CoNi3Si4 [Pmc2_1, #26], biaxial ε_∥ = -4.5%, (001) plane
functional: GFN1-xTB (tight binding)
remark: doubtful: it relaxed to a cell whose proportions differ from the given one's by over 8%
volume: 13 Å³/atom

Sr2CaSe3 [Cmcm]
functional: HSE06 hybrid DFT
remark: doubtful
electron effective mass: 0.53 m_e

InSiTe3, 2D sheet, isotropic in-plane strain of +3%
functional: HSEsol
calculated smallest direct gap: 1.429 eV
hole mass (harmonic mean over directions): 0.381 m_e

Mg5Zn [Amm2], +3% biaxial strain in the (100) plane
functional: DFT (PBEsol)
volume: 22 Å³/atom

TiNi3Ge2 [P6_3/mmc, #194], uniaxially strained by -0.8% along [0001]
functional: SevenNet-0 (machine-learned potential)
volume: 13 Å³/atom

ScVFe2C [P4/mmm, #123]
functional: OFR2
volume: 12 Å³/atom

MnIn2 [P4/mmm, #123]
functional: DFT (PBEsol)
lowest optical phonon at the zone centre (negative if imaginary): 84.43 cm⁻¹

C6H2Br2N2O [P2_12_12_1, #19], under 1 GPa pressure
functional: OFR2
calculated smallest direct gap: 2.078 eV